Simulation summary

When an N atom (bonded to 3 Si at 1.73 to 1.86 Å; 3.0 Å from the defect's centre; 3.9 Å into the amorphous Si3N4 from the interface at the N face (000-1) of Al0.25Ga0.75N) at an N vacancy (charge +3; 1.8 Å into the amorphous Si3N4 from the interface at the N face (000-1) of Al0.25Ga0.75N) in a stack of Si$_3$N$_4$/Al$_{0.25}$Ga$_{0.75}$N system (polar Al$_{0.25}$Ga$_{0.75}$N orientations) is calculated with PBEsol ΔSCF on HSE06 geometries (remark: atoms' shifts narrowly missed their lab check; one small model of the interface), the defect-induced shift in the N 1s binding energy of the same atom is 1.26 eV, the N 1s core-level shift in the initial-state approximation, with respect to the same atom in the absence of the defect is 1.20 eV and the final-state (screening) contribution to the N 1s binding energy shift relative to the same atom in the defect-free structure is 0.06 eV.